First-principles data

Task: estimate the HSE06 ΔSCF on r2SCAN geometries result for a-InGaZnO₄ at a low density of 4.75 g/cm³ (quenched, defect-free, sample ID 6) (remark: such values missed their lab check; a learned potential made the glass).
Answer: shift in mean XPS binding energy difference (O 1s − In 3d), referenced to crystalline In₂O₃ 0.01 eV, shift in mean XPS binding energy difference (O 1s − Ga 2p), referenced to crystalline β-phase Ga₂O₃ -0.28 eV and shift in mean XPS binding energy difference (O 1s − Zn 2p), referenced to crystalline ZnO -0.26 eV